crystal  system  method  remark  energy of the activated complex relative to the reactant in the gas phase [eV]  change in transition-state energy from the clean surface, with both energies relative to the gas [eV]
the reaction MoH2(EtCp)2* → MoH2(EtCp)* + (EtCp)* on Mo(110) precovered with 9.1 O per nm²  1.75 nm² cell  optB88-vdW//rev-vdW-DF2  the same calculation in rev-vdW-DF2 missed its lab check on clean surfaces' barriers  -3.20  1.11